Calculated properties

According to r2SCAN meta-GGA, Zn2GeSiP4 in #121 has a ρ of 3.812 g/cc, a mean nearest-neighbour distance of 2.301 Å, a unit cell dimension a of 5.320 Å, a unit-cell edge length c of 10.94 Å and an average distance from the P site to its 4 nearest neighbors of 2.326 Å.

According to r2SCAN meta-GGA, nickel (Ni) in #223 has a ρ of 9.072 g/cc, a mean nearest-neighbour distance of 2.272 Å, a unit cell dimension a of 4.413 Å and an average distance from the Ni site to the atoms in its nearest-neighbour shell of 2.543 Å. In the lab, Ni (fcc, Fm-3m) shows a density of 8.8 g/cm³ (298 K).

At the GGA-PBEsol level, Li2PdGa in F-43m shows a ρ of 5.812 g/cc, a mean nearest-neighbour distance of 2.603 Å, a unit cell dimension a of 6.011 Å and an average distance from the Ga site to its 8 nearest neighbors of 2.603 Å.

According to r2SCAN meta-GGA, SrCr2C2 in #139 has a ρ of 4.931 g/cc, a mean nearest-neighbour distance of 2.243 Å, a unit cell dimension a of 3.668 Å, a unit-cell edge length c of 10.79 Å and an average distance from the Cr site to its 4 nearest neighbors of 1.999 Å.

At the r2SCAN meta-GGA level, CuAl7 in P-1 shows a ρ of 3.417 g/cc, a mean nearest-neighbour distance of 2.739 Å, a unit cell dimension a of 4.807 Å, a lattice parameter b of 4.872 Å, a unit-cell edge length c of 5.564 Å and an average distance from the Cu site to its 12 nearest neighbors of 2.773 Å.

According to r2SCAN meta-GGA, SrMgTe2 in #166 has a ρ of 4.807 g/cc, a mean nearest-neighbour distance of 3.103 Å, a unit cell dimension a of 4.464 Å, a unit-cell edge length c of 22.04 Å and an average distance from the Mg site to its 6 nearest neighbors of 3.035 Å.

At the r2SCAN meta-GGA level, MgCd3OTe3 in #6 shows a ρ of 5.478 g/cc, a mean nearest-neighbour distance of 2.456 Å, a unit cell dimension a of 7.328 Å, a lattice parameter b of 4.406 Å, a unit-cell edge length c of 7.419 Å and a cell angle beta (conventional cell) of 105.8 deg.

At the r2SCAN meta-GGA level, In3Ga5N8 in #156 shows a ρ of 6.472 g/cc, a mean nearest-neighbour distance of 1.985 Å, a unit cell dimension a of 3.312 Å, a unit-cell edge length c of 21.75 Å and an average distance from the N site to its 4 nearest neighbors of 2.034 Å.